{"compound": "vanadium aluminum carbide", "space_group": "P6₃/mmc", "system": "In at an interstitial site", "method": "RPBE on r²SCAN geometries", "remark": "not checked against measurements; it pushes an atom of Al off its site", "solution energy of In relative to bulk In [eV]": 4.30}
{"compound": "polar orthorhombic (Pca21) ZrO2 with Mg on 6.25% of the cation sites and compensating vacancies on 3.12% of the O sites", "system": "(001) film at 0% biaxial strain, one quasi-random Zr30Mg2O62 cell, lowest unconstrained path found for polarization reversal in 32 formula units", "method": "r²SCAN+rVV10", "remark": "not checked against measurements; the polar phase is strongly distorted; its saddle is one of uniform reversal", "polarization switching barrier [meV per formula unit]": 12.3}
{"compound": "corundum (alumina)", "system": "Ir at an interstitial site, charge 0, spin 1/2, about C1 symmetry, nucleus: Al with 6 O at 1.85 to 1.97 Å, 4.11 Å from the atom with the most spin", "method": "DFT-HSE06", "remark": "this charge is never the stable one; the isotropic part lacks core polarization", "isotropic component of the aluminum-27 hyperfine interaction [MHz]": 17.8, "axial part b of the aluminum-27 hyperfine interaction (A∥ = A_iso + 2b) [MHz]": 1.48}
{"compound": "anatase-phase TiO₂ doped with 1 Ti-site and 1 interstitial Zn per 16-formula-unit cell", "system": "cell relaxed to zero stress, most favorable configuration found, in space group Pm", "method": "DFT-PBEsol", "remark": "not checked against measurements; functionals give different space groups", "lowest optical phonon frequency at q = 0 (49-atom cell, no non-analytic correction) [cm⁻¹]": 47, "highest optic-mode wavenumber at the Brillouin-zone centre (cell of 49 atoms, LO–TO splitting omitted) [cm⁻¹]": 820}